Simulation summary

crystal	system	method	transition-state Bader charge of the reacting W atom [e]	transition-state Bader charge of the reacting C atom [e]	transition-state Bader charge of the reacting H atom [e]
clean W(110) surface	reaction Hf(OtBu)4 → C16H35HfO4* + H* (by C-H scission; Hf(OtBu)4 = tetrakis(tert-butoxo)hafnium) at a full inhibitor layer of acetylacetone (enol) (bound by Hacac → C5H7O2* + ½ H2; 2.7 per nm²), 1.48 nm² surface unit cell	r2SCAN+rVV10	0.30	-0.25	-0.24